First-principles data

At the r2SCAN+rVV10 level, isolated Li atom on substrate-free 1T-PtS2 single layer with a cross-layer S vacancy pair on nearest-neighbour top and bottom sites (where it lands) (remark: this method missed its lab check) shows a distance from the sheet's mid-plane of 2.14 Å.

At the r2SCAN+rVV10 level, one indium atom on an unsupported 1H-MoS2 monolayer with a pair of sulfur vacancies stacked directly above one another in the two faces (where it lands) (remark: this method missed its lab check) shows a distance from the sheet's mid-plane of 2.96 Å.

According to r2SCAN+rVV10, one Ag atom on free-standing pristine monolayer 1H-MoS2 (where it lands) (remark: this method missed its lab check) has a distance from the sheet's mid-plane of 3.57 Å.

At the r2SCAN+rVV10 level, Cr (single atom) / free-standing pristine 1L GaS (where it lands) (remark: this method missed its lab check) shows a distance from the sheet's mid-plane of 2.96 Å.

At the r2SCAN+rVV10 level, one Na atom on free-standing monolayer 1T-HfS2 with two S vacancies, one in each face and as close as they can be (at its deepest site) shows a distance from the sheet's mid-plane of 3.27 Å, a Bader charge of Na of 0.91 e and a shortest Na-S distance of 2.69 Å.

According to r2SCAN+rVV10, one Mn atom on free-standing single-layer h-BN with one missing B atom, under 2% biaxial tensile strain (at the transition state for passing through) has a distance from the sheet's mid-plane of 0.00 Å, a Bader charge of Mn of 1.51 e, a Hirshfeld moment of Mn of 3.55 μB, a net spin moment of 4 μB, a shortest Mn-N distance of 1.79 Å and a deformation energy of the sheet of 0.74 eV.

According to r2SCAN+rVV10, one Au atom on a free-standing graphene membrane with a H-terminated nanopore made by removing one six-membered ring, with 6 rim atoms bearing one H each (where it lands) (remark: this method missed its lab check) has a distance from the sheet's mid-plane of 2.12 Å.

According to rev-vdW-DF2, one aluminum atom on an unsupported 1H-TaS2 monolayer with a pair of sulfur vacancies stacked directly above one another in the two faces (where it lands) (remark: the same calculation in r2SCAN+rVV10 missed its lab check) has a distance from the sheet's mid-plane of 2.04 Å.

According to r2SCAN+rVV10, one Pd atom on defect-free freestanding single-layer 1T-SnS2 (at the transition state for passing through) has a distance from the sheet's mid-plane of 0.17 Å, a Bader charge of Pd of -0.10 e, a Hirshfeld moment of Pd of 0.00 μB, a net spin moment of 0 μB, a shortest Pd-S distance of 2.32 Å and a shortest Pd-Sn distance of 2.50 Å.

According to r2SCAN+rVV10, one Mn atom on free-standing pristine graphene, at 4% biaxial tension (at the transition state for passing through) has a distance from the sheet's mid-plane of 0.00 Å, a Bader charge of Mn of 1.13 e, a Hirshfeld moment of Mn of 2.54 μB, a net spin moment of 3 μB, a shortest Mn-C distance of 1.86 Å and a deformation energy of the sheet of 10.00 eV.

At the r2SCAN+rVV10 level, one Hf atom on free-standing monolayer 1T-PtSe2 with two Se vacancies, one in each face and as close as they can be (at the transition state for passing through) shows a distance from the sheet's mid-plane of 0.31 Å, a Bader charge of Hf of 1.91 e, a Hirshfeld moment of Hf of 0.13 μB, a net spin moment of 2 μB, a shortest Hf-Pt distance of 2.43 Å and a shortest Hf-Se distance of 2.57 Å.

According to r2SCAN+rVV10, one Nb atom on a defect-free, freestanding hexagonal SiO2 bilayer (where it lands) (remark: this method missed its lab check) has a distance from the sheet's mid-plane of 4.55 Å.